Calculated properties

We ran r²SCAN on interstitial S diffusion in Ta [P42/mnm, No. 136] (at the highest saddle for diffusion along [001], S next to 6 Ta, host Ta displaced off the lattice sites) and found that its shortest S-Ta interatomic distance is 2.22 Å, its d(S–V_Ta) with the vacancy at the nearest ideal Ta site is 1.53 Å and its jump length of S is 1.67 Å.